Simulation summary

formula & system & theory & remark & initial-state O 1s binding-energy shift (relative to its element's mean in the defect-free film) [eV] & initial-state O 1s binding-energy shift (relative to the same atom without the defect) [eV] \\
\hline
amorphous 1:3:2 indium-gallium-zinc oxide & O atom (bonded to 3 In and 1 Ga; 3.64 Å from the defect) at interstitial H (charge +1; as a hydroxyl; nearest metals Zn at 2.5 Å, In at 2.7 Å, Zn at 2.8 Å, Ga at 3.0 Å and Zn at 3.0 Å) & DFT-r2SCAN & not checked against measurements; a learned potential made the glass; without the cell's charged background, about 0.2 eV higher per unit of positive charge; with the core hole its sign may differ & 0.15 & 0.43 \\
amorphous InGaZnO$_{4}$ & O atom (bonded to 1 In, 1 Ga and 1 Zn; 2.63 Å from the defect) at interstitial H (charge -1; as H on metal; nearest metals Ga at 1.6 Å, Zn at 1.8 Å, Zn at 2.9 Å, Ga at 3.1 Å and Zn at 3.5 Å) & DFT-r2SCAN & not checked against measurements; a learned potential made the glass; usually not the lowest form at this charge; includes a lasting rearrangement of the glass; without the cell's charged background, about 0.2 eV higher per unit of positive charge; with the core hole its sign may differ & -0.10 & 0.48 \\
amorphous GaZnO_x (Ga/Zn = 1/5) & O atom (bonded to 1 Ga and 2 Zn; 3.56 Å from the defect) at interstitial H (charge +1; as a hydroxyl; nearest metals Zn at 2.4 Å, Zn at 2.6 Å, Zn at 2.6 Å, Zn at 3.0 Å and Ga at 3.0 Å) & DFT-r2SCAN & not checked against measurements; a learned potential made the glass; without the cell's charged background, about 0.2 eV higher per unit of positive charge; with the core hole its sign may differ & -0.28 & 0.29 \\
amorphous Ga$_{2}$O$_{3}$ & O atom (bonded to 3 Ga; 3.51 Å from the defect) at interstitial H (charge -1; as a hydroxyl; nearest metals Ga at 2.4 Å, Ga at 2.4 Å, Ga at 2.8 Å, Ga at 3.2 Å and Ga at 3.4 Å) & DFT-r2SCAN & not checked against measurements; a learned potential made the glass; metals trap two of the electrons, and in HSE06 such forms are almost never as stable as charge +1; includes a lasting rearrangement of the glass; without the cell's charged background, about 0.2 eV higher per unit of positive charge; with the core hole its sign may differ & 0.09 & -0.32 \\
amorphous In-Ga-Zn oxide (In:Ga:Zn = 1:3:6) & O atom (of a hydroxyl; neighbours Ga at 1.89 Å (which has 4 O), Zn at 1.99 Å (4 O), Zn at 2.12 Å (5 O); H at 0.981 Å; 0.98 Å from the defect) at interstitial H (charge -1; as a hydroxyl; nearest metals Ga at 2.3 Å, Zn at 2.4 Å, Zn at 2.5 Å, Zn at 2.6 Å and Zn at 2.6 Å) & DFT-r2SCAN & not checked against measurements; a learned potential made the glass; metals trap two of the electrons, and in HSE06 such forms are almost never as stable as charge +1; includes a lasting rearrangement of the glass; without the cell's charged background, about 0.2 eV higher per unit of positive charge; with the core hole its sign may differ & 1.13 & 0.70 \\
amorphous In-Ga-Zn oxide (In:Ga:Zn = 4:2:3) & O atom (bonded to 2 In and 1 Zn; to 2 In and 2 Zn without the defect; 3.56 Å from the defect) at an O vacancy holding two H (charge +2; as one H on metal and a hydroxyl; the missing O was bonded to 3 In and 1 Zn; nearest metals In at 2.0 Å, Zn at 2.1 Å, In at 2.3 Å, In at 2.7 Å and Ga at 3.1 Å) & DFT-r2SCAN & not checked against measurements; a learned potential made the glass; without the cell's charged background, about 0.2 eV higher per unit of positive charge; with the core hole its sign may differ & -0.27 & -0.33 \\
amorphous 3:1:1 indium-gallium-zinc oxide & O atom (bonded to 2 In and 1 Ga; 3.63 Å from the defect) at an O vacancy (charge +2; the missing O was bonded to 2 In and 1 Ga; nearest metals Ga at 1.9 Å, In at 2.2 Å, In at 2.2 Å, In at 3.4 Å and In at 3.8 Å) & DFT-r2SCAN & not checked against measurements; a learned potential made the glass; includes a lasting rearrangement of the glass; without the cell's charged background, about 0.2 eV higher per unit of positive charge; with the core hole its sign may differ & 0.10 & 0.15 \\
amorphous 2:1:2 indium-gallium-zinc oxide & O atom (bonded to 3 In and 1 Ga; 3.19 Å from the defect) at an O vacancy (charge +2; the missing O was bonded to 3 In and 1 Zn; nearest metals In at 2.1 Å, Zn at 2.1 Å, In at 2.3 Å, In at 2.7 Å and In at 3.3 Å) & DFT-r2SCAN & not checked against measurements; a learned potential made the glass; without the cell's charged background, about 0.2 eV higher per unit of positive charge; with the core hole its sign may differ & 0.52 & 0.21 \\
amorphous In$_{2}$O$_{3}$ & O atom (bonded to 3 In; to 4 In without the defect; 3.72 Å from the defect) at an O vacancy (charge +2; the missing O was bonded to 4 In; nearest metals In at 2.5 Å, In at 2.6 Å, In at 2.6 Å, In at 2.8 Å and In at 3.3 Å) & DFT-r2SCAN & not checked against measurements; a learned potential made the glass; without the cell's charged background, about 0.2 eV higher per unit of positive charge; with the core hole its sign may differ & -0.46 & -0.32 \\
amorphous InGaO_x (In/Ga = 1/1) & O atom (bonded to 1 In and 2 Ga; 3.12 Å from the defect) at an O vacancy holding one H (charge -1; as H on metal; the missing O was bonded to 3 In and 1 Ga; nearest metals In at 2.0 Å, Ga at 2.1 Å, In at 2.2 Å, In at 2.4 Å and Ga at 3.2 Å) & DFT-r2SCAN & not checked against measurements; a learned potential made the glass; it may ionize in a larger cell; metals trap two of the electrons, and in HSE06 such forms are almost never as stable as charge +1; without the cell's charged background, about 0.2 eV higher per unit of positive charge; with the core hole its sign may differ & -0.19 & -0.20 \\
amorphous 5:1:3 indium-gallium-zinc oxide & O atom (bonded to 2 In and 2 Zn; 3.66 Å from the defect) at interstitial H (charge +1; as a hydroxyl; nearest metals Zn at 2.4 Å, In at 2.7 Å, Ga at 2.8 Å, In at 2.8 Å and Zn at 3.0 Å) & DFT-r2SCAN & not checked against measurements; a learned potential made the glass; without the cell's charged background, about 0.2 eV higher per unit of positive charge; with the core hole its sign may differ & 0.04 & 0.20 \\
amorphous 2:1:1 indium-gallium-zinc oxide & O atom (bonded to 1 In and 2 Ga; 2.92 Å from the defect) at an O vacancy (charge 0; the missing O was bonded to 3 In and 1 Zn; nearest metals Zn at 1.8 Å, In at 1.9 Å, In at 2.1 Å, In at 2.2 Å and In at 3.6 Å) & DFT-r2SCAN & not checked against measurements; a learned potential made the glass; includes a lasting rearrangement of the glass; with the core hole its sign may differ & -0.05 & 0.05 \\
amorphous InGaO_x (In/Ga = 1/5) & O atom (bonded to 3 Ga; 2.98 Å from the defect) at an O vacancy (charge 0; the missing O was bonded to 3 Ga; nearest metals Ga at 1.5 Å, Ga at 1.8 Å, Ga at 2.1 Å, Ga at 3.2 Å and Ga at 3.5 Å) & DFT-r2SCAN & not checked against measurements; a learned potential made the glass; with the core hole its sign may differ & 0.55 & 0.35 \\
amorphous InZnO_x (In/Zn = 1/3) & O atom (bonded to 1 In and 3 Zn; 3.56 Å from the defect) at an O vacancy holding one H (charge +1; as H on metal; the missing O was bonded to 1 In and 3 Zn; nearest metals In at 1.9 Å, Zn at 2.0 Å, Zn at 2.0 Å, Zn at 2.3 Å and Zn at 3.4 Å) & DFT-r2SCAN & not checked against measurements; a learned potential made the glass; includes a lasting rearrangement of the glass; without the cell's charged background, about 0.2 eV higher per unit of positive charge; with the core hole its sign may differ & -0.02 & 0.18 \\
amorphous GaZnO_x (Ga/Zn = 5/1) & O atom (bonded to 2 Ga and 1 Zn; 2.94 Å from the defect) at an O vacancy holding two H (charge +2; as one H on metal and a hydroxyl; the missing O was bonded to 3 Ga; nearest metals Ga at 1.8 Å, Ga at 1.9 Å, Ga at 2.2 Å, Ga at 3.4 Å and Ga at 3.7 Å) & DFT-r2SCAN & not checked against measurements; a learned potential made the glass; without the cell's charged background, about 0.2 eV higher per unit of positive charge; with the core hole its sign may differ & 0.72 & 0.54 \\
amorphous 1:2:1 indium-gallium-zinc oxide & O atom (bonded to 2 Ga and 1 Zn; 3.30 Å from the defect) at interstitial H (charge +1; as a hydroxyl; nearest metals Ga at 2.3 Å, Zn at 2.4 Å, Ga at 2.5 Å, Zn at 2.7 Å and Ga at 2.9 Å) & DFT-r2SCAN & not checked against measurements; a learned potential made the glass; without the cell's charged background, about 0.2 eV higher per unit of positive charge; with the core hole its sign may differ & 0.08 & 0.23 \\